Calculated properties

Task: estimate the r²SCAN+rVV10//rev-vdW-DF2 result for the reaction Al(CH3)2Cl* → Al(CH3)Cl* + CH3* on Al-terminated Al3Ta(110) precovered with 8.6 CH3 per nm² (1.4 nm² cell) (remark: the same calculation in rev-vdW-DF2 missed its lab check on clean surfaces' barriers; the layer has a lower arrangement that the search missed; the layer rearranges into a higher form than its reference, and a lower one may exist; the clean surface was searched harder than the layer; it binds differently on the clean surface; the clean surface's value is doubtful).
Answer: change in apparent activation energy relative to the clean surface, both measured from the gas phase 3.39 eV

Task: estimate the r²SCAN+rVV10//rev-vdW-DF2 result for the reaction Rh(acac)(cod)* → Rh(CH3C(O)CHC(CH2)O)(cod)* + H* on Rh(111) precovered with 4.5 C2H5 per nm² (1.57 nm² cell, acac: acetylacetonate, cod: 1,5-cyclooctadiene) (remark: the same calculation in rev-vdW-DF2 missed its lab check on clean surfaces' barriers; the slab's lower magnetic state isn't used; it binds differently on the clean surface).
Answer: change in apparent activation energy relative to the clean surface, both measured from the gas phase 2.78 eV

Q: What does r²SCAN+rVV10//rev-vdW-DF2 give for the reaction Ir(MeCp)(cod)* → Ir(cod)* + (MeCp)* on Ir(211) precovered with 1.1 (MeCp) per nm² (1.82 nm² cell, cod: 1,5-cyclooctadiene) (remark: the same calculation in rev-vdW-DF2 missed its lab check on clean surfaces' barriers; it binds differently on the clean surface)?
A: The change in apparent activation energy relative to the clean surface, both measured from the gas phase is 0.54 eV.

Q: What does RPBE//rev-vdW-DF2 give for the reaction Ru(CH2CHCHCH2)(PhEt)* → Ru(CH2CHCCH2)(PhEt)* + H* on Ru(10-15) precovered with 5.9 NH per nm² (1.69 nm² cell, PhEt: ethylbenzene) (remark: the layer rearranges into a higher form than its reference, and a lower one may exist; the search may have missed a lower arrangement of the layer; it binds differently on the clean surface)?
A: The change in apparent activation energy relative to the clean surface, both measured from the gas phase is 2.96 eV.

Q: What does r²SCAN+rVV10//rev-vdW-DF2 give for the reaction Mo((CH3)3CN)2(N(CH3)2)2* → Mo((CH3)3CN)(N(CH3)2)2* + (CH3)3CN* on Si-terminated tetragonal MoSi2(112) precovered with 4.8 H per nm² (1.65 nm² cell) (remark: the same calculation in rev-vdW-DF2 missed its lab check on clean surfaces' barriers; the clean surface was searched harder than the layer; the clean surface's value is doubtful)?
A: The change in apparent activation energy relative to the clean surface, both measured from the gas phase is 0.07 eV.

Task: estimate the optB88-vdW//rev-vdW-DF2 result for the reaction SiH2Cl2* → SiH2Cl* + Cl* on Co/Si-terminated CoSi(100) precovered with 1.3 iPr-amd per nm² (1.56 nm² cell, iPr-amd: N,N'-diisopropylacetamidinate) (remark: the same calculation in rev-vdW-DF2 missed its lab check on clean surfaces' barriers; the barrier may be too high, as the path starts above the reactants' lowest state; the clean surface's value is doubtful; the clean surface's cell may differ in width).
Answer: change in apparent activation energy relative to the clean surface, both measured from the gas phase 0.06 eV

Q: What does rev-vdW-DF2 give for the surface step Si3H8* + F* → SiH3SiH2SiH2* + HF* on Si-terminated tetragonal WSi2(112) with 14.5 F per nm² already adsorbed (periodic surface cell of 1.24 square nanometres) (remark: this method missed its lab check on clean surfaces' barriers; the layer has a lower arrangement that the search missed; the surface itself rearranges; the layer rearranges into a lower form than its reference; may include a further rebuilding of the surface)?
A: The change in apparent activation energy relative to the clean surface, both measured from the gas phase is 1.56 eV.

Task: estimate the rev-vdW-DF2 result for the reaction HF* → F* + H* on Si-terminated MnP-type RhSi(011) (axes b < a < c) precovered with 10.1 F per nm² (periodic surface cell of 1.58 square nanometres) (remark: this method missed its lab check on clean surfaces' barriers; the layer has a lower arrangement that the search missed; the surface itself rearranges; counts from the reactant's rearranged layer; the top may be too high, as its layer is in a higher form than the reactant's; may include a further rebuilding of the surface).
Answer: change in apparent activation energy relative to the clean surface, both measured from the gas phase 0.30 eV

Q: What does RPBE//rev-vdW-DF2 give for SiH3CH3* → SiH2CH3* + H* on Si-terminated Mo3Si(110) with 17.7 Si/nm² preadsorbed (periodic surface cell of 1.35 square nanometres) (remark: the search may have missed a lower arrangement of the layer; it binds differently on the clean surface)?
A: The change in apparent activation energy relative to the clean surface, both measured from the gas phase is 1.41 eV.

Q: What does r²SCAN+rVV10//rev-vdW-DF2 give for the formation of Mo(CH3NCH2)(N(CH3)2)3* and H* from Mo(N(CH3)2)4* on the (110) surface of Mo with Zn preadsorbed at an areal density of 14.3 nm⁻² (periodic surface cell of 1.75 square nanometres) (remark: the same calculation in rev-vdW-DF2 missed its lab check on clean surfaces' barriers; the barrier may be too high, as the path starts above the reactants' lowest state; it binds differently on the clean surface)?
A: The change in apparent activation energy relative to the clean surface, both measured from the gas phase is 3.90 eV.

Task: estimate the rev-vdW-DF2 result for the reaction H2* + Cl* → HCl* + H* on Al-terminated RuAl(100) precovered with 5.6 Cl per nm² (periodic surface cell of 1.07 square nanometres) (remark: this method missed its lab check on clean surfaces' barriers; the search may have missed a lower arrangement of the layer; it binds differently on the clean surface; the clean surface's value is doubtful).
Answer: change in apparent activation energy relative to the clean surface, both measured from the gas phase 0.05 eV

Task: estimate the RPBE//rev-vdW-DF2 result for Ni(CH2CHCH2)2* + H* -> Ni(CH2CHCH2)* + CH3CHCH2* on Al/Ni-terminated NiAl(110), H precoverage 10.7 per nm² (periodic surface cell of 0.94 square nanometres) (remark: the layer rearranges into a higher form than its reference, and a lower one may exist; the clean surface was searched harder than the layer).
Answer: change in apparent activation energy relative to the clean surface, both measured from the gas phase 0.95 eV

Q: What does rev-vdW-DF2 give for AlH(CH3)2* → AlH(CH3)* + CH3* on the (110) face of IrAl, Al/Ir-terminated, with 2.9 PF3 nm⁻² preadsorbed (periodic surface cell of 1.02 square nanometres) (remark: this method missed its lab check on clean surfaces' barriers; the layer rearranges into a higher form than its reference, and a lower one may exist; the clean surface was searched harder than the layer)?
A: The change in apparent activation energy relative to the clean surface, both measured from the gas phase is 0.26 eV.

Task: estimate the RPBE//rev-vdW-DF2 result for the reaction Co(tmeda)Cl2* → CoCl2* + tmeda* on Si-terminated CoSi2(111) precovered with 8.1 H per nm² (1.49 nm² cell, tmeda: tetramethylethylenediamine) (remark: the layer has a lower arrangement that the search missed; the clean surface was searched harder than the layer; the clean surface's value is doubtful).
Answer: change in apparent activation energy relative to the clean surface, both measured from the gas phase 0.03 eV

Task: estimate the r²SCAN+rVV10//rev-vdW-DF2 result for the reaction Al(CH3)3* → Al(CH3)2* + CH3* on Al/Sc-terminated Al3Sc(111) precovered with 2.5 (MeCp) per nm² (periodic surface cell of 2.03 square nanometres) (remark: the same calculation in rev-vdW-DF2 missed its lab check on clean surfaces' barriers; the surface itself rearranges; the layer rearranges into a higher form than its reference, and a lower one may exist; may include a further rebuilding of the surface; it binds differently on the clean surface; the clean surface's cell may differ in width).
Answer: change in apparent activation energy relative to the clean surface, both measured from the gas phase 0.69 eV

Q: What does r²SCAN+rVV10//rev-vdW-DF2 give for cleavage of SiH3N(CH3)2* into SiH2N(CH3)2* + H* on a TaSi2(10-12) slab terminated by Si and pre-covered by 7.9 CH3O per nm² (periodic surface cell of 1.53 square nanometres) (remark: the same calculation in rev-vdW-DF2 missed its lab check on clean surfaces' barriers; the layer has a lower arrangement that the search missed; the surface itself rearranges; counts from the reactant's rearranged layer; the top may be too high, as its layer is in a higher form than the reactant's; the search may have missed a lower arrangement of the layer; may include a further rebuilding of the surface; it binds differently on the clean surface)?
A: The change in apparent activation energy relative to the clean surface, both measured from the gas phase is 2.11 eV.

Task: estimate the r²SCAN+rVV10//rev-vdW-DF2 result for the formation of SiH3SiH2SiH2* and H* from Si3H8* on the Ni/Si-terminated NiSi(111) slab with CO preadsorbed at a surface density of 8.6 nm⁻² (periodic surface cell of 1.16 square nanometres) (remark: the same calculation in rev-vdW-DF2 missed its lab check on clean surfaces' barriers; the surface itself rearranges; the layer rearranges into a higher form than its reference, and a lower one may exist; the saddle is mainly another motion than the bond's breaking; it binds differently on the clean surface).
Answer: change in apparent activation energy relative to the clean surface, both measured from the gas phase 1.61 eV

Task: estimate the rev-vdW-DF2 result for the reaction NiCp(NO)* → Ni(NO)* + (Cp)* on Si-terminated NiSi2(111) precovered with 7.8 Cl per nm² (1.15 nm² cell) (remark: this method missed its lab check on clean surfaces' barriers; the surface itself rearranges; the layer rearranges into a higher form than its reference, and a lower one may exist; the clean surface was searched harder than the layer; only an estimate, as no saddle converged; it binds differently on the clean surface).
Answer: change in apparent activation energy relative to the clean surface, both measured from the gas phase 2.05 eV

Q: What does optB88-vdW//rev-vdW-DF2 give for the reaction Ti(N(CH3)2)2Cl2* + H* → Ti(N(CH3)2)Cl2* + HN(CH3)2* on Al-terminated Al3Ti(110) precovered with 17.1 H per nm² (periodic surface cell of 1.4 square nanometres) (remark: the same calculation in rev-vdW-DF2 missed its lab check on clean surfaces' barriers; the surface itself rearranges; the layer rearranges into a higher form than its reference, and a lower one may exist; the search may have missed a lower arrangement of the layer)?
A: The change in apparent activation energy relative to the clean surface, both measured from the gas phase is 0.91 eV.

Task: estimate the rev-vdW-DF2 result for the reaction SiF4* → SiF3* + F* on Si-terminated PtSi(011) (axes b < a < c) precovered with 10.1 Si per nm² (1.58 nm² cell) (remark: this method missed its lab check on clean surfaces' barriers; the clean surface was searched harder than the layer).
Answer: change in apparent activation energy relative to the clean surface, both measured from the gas phase -0.06 eV

Q: What does optB88-vdW//rev-vdW-DF2 give for the reaction Si3H8* + Cl* → SiH3SiH2SiH2* + HCl* on Si-terminated IrSi(011) (axes b < a < c) precovered with 7.6 Cl per nm² (periodic surface cell of 1.57 square nanometres) (remark: the same calculation in rev-vdW-DF2 missed its lab check on clean surfaces' barriers; the layer rearranges into a higher form than its reference, and a lower one may exist; it binds differently on the clean surface; the clean surface's value is doubtful)?
A: The change in apparent activation energy relative to the clean surface, both measured from the gas phase is 2.28 eV.

Task: estimate the RPBE//rev-vdW-DF2 result for the reaction Ni(CH2CHCH2)2* → Ni(CH2CHCH2)(CH2CHCH)* + H* on Ni-terminated δ-Ni2Si(100) (axes b < a < c) precovered with 2.9 N(CH3)2 per nm² (1.05 nm² cell) (remark: the layer rearranges into a higher form than its reference, and a lower one may exist; it binds differently on the clean surface).
Answer: change in apparent activation energy relative to the clean surface, both measured from the gas phase 2.36 eV

Q: What does rev-vdW-DF2 give for the reaction Ti(N(CH3)2)2Cl2* → Ti(N(CH3)2)Cl2* + N(CH3)2* on Al-terminated γ-TiAl(110) precovered with 5.8 C2H5 per nm² (periodic surface cell of 1.37 square nanometres) (remark: this method missed its lab check on clean surfaces' barriers; the surface itself rearranges; the layer rearranges into a higher form than its reference, and a lower one may exist; may include a further rebuilding of the surface; only an estimate, as no saddle converged; it binds differently on the clean surface)?
A: The change in apparent activation energy relative to the clean surface, both measured from the gas phase is 4.32 eV.

Task: estimate the RPBE//rev-vdW-DF2 result for the reaction TiBr4* → TiBr3* + Br* on Si-terminated C54-TiSi2(111) precovered with 8.8 CH3 per nm² (1.36 nm² cell) (remark: the surface itself rearranges; the layer rearranges into a higher form than its reference, and a lower one may exist; may include a further rebuilding of the surface; it binds differently on the clean surface).
Answer: change in apparent activation energy relative to the clean surface, both measured from the gas phase 1.81 eV

Q: What does RPBE//rev-vdW-DF2 give for the reaction RuF5* → RuF4* + F* on Ru/Si-terminated CsCl-type RuSi(110) precovered with 3.1 N(CH3)2 per nm² (0.97 nm² cell) (remark: the saddle has no imaginary mode on a rigid slab; the clean surface's value is doubtful)?
A: The change in apparent activation energy relative to the clean surface, both measured from the gas phase is -0.12 eV.